DFT results

Within DFT-r2SCAN, InPd2Hf2 (P4/mbm) is found to have a Re(ε) at 633 nm of 3.7 and an imaginary permittivity ε″ at 633 nm of 18. CsTlCaBr6 (P312) was studied in r2SCAN+rVV10 shifted to the HSE06 gap, where its photon energy at which the direct absorption coefficient reaches 1 μm⁻¹ equals 2.94 eV, its calculated absorption onset energy minus bandgap equals 0.11 eV, its photon energy at which the direct absorption coefficient reaches 10 μm⁻¹ equals 3.12 eV, its coefficient of direct absorption for 589 nm light equals 0.00 per μm and its theoretical maximum power conversion efficiency of a 0.5 μm thick solar cell from direct absorption equals 5.6 %. Al5CuMo2 (P4/mmm) was studied in DFT-r2SCAN, where its orbital-resolved DOS at E_F for Mo 4d (eV⁻¹ per Mo atom) equals 0.23, its orbital-resolved DOS at E_F for Cu 3d (eV⁻¹ per Cu atom) equals 0.051 and its orbital-resolved DOS at E_F for Al 3p (eV⁻¹ per Al atom) equals 0.043. RhF3 (Cmc2_1) was studied in DFT-r2SCAN, where its number of electrons in occupied 4d states per Rh atom equals 7.0, its barycentre of the filled part of the Rh 4d band referenced to the valence band edge E_v equals -2.25 eV, its number of electrons in occupied 2p states per F atom equals 5.5 and its barycentre of the filled part of the F 2p band referenced to the valence band edge E_v equals -4.92 eV. AlAgTeSe (Cc) was studied in r2SCAN+rVV10, where its avg. Bader charge (Ag) equals 0.25 e, its avg. Bader charge (Al) equals 2.12 e, its avg. Bader charge (Te) equals -1.09 e and its avg. Bader charge (Se) equals -1.28 e. Within r2SCAN+rVV10, Y6Cs2N2Te7 (C2/m) is found to have a calculated band gap E_g of 1.13 eV. Within r2SCAN shifted to the HSE06 gap + SOC, K2TlAsCl6 (R3) is found to have a calculated absorption onset energy minus bandgap of 0.07 eV, a photon energy at which the direct absorption coefficient reaches 10 μm⁻¹ of 3.32 eV, a coefficient of direct absorption for 589 nm light of 0.00 per μm and a theoretical maximum power conversion efficiency of a 0.5 μm thick solar cell from direct absorption of 10.5 %. ordered PtTe0.5Se1.5 (C2/m) was studied in r2SCAN+rVV10, where its hole effective mass at 18 degrees from the crystallographic a direction equals 0.48 m0, its valence-band hole effective mass at an angle of 18° to the reciprocal axis c* equals 1.3 m0 and its b-axis hole mass m_h,b equals 1.4 m0.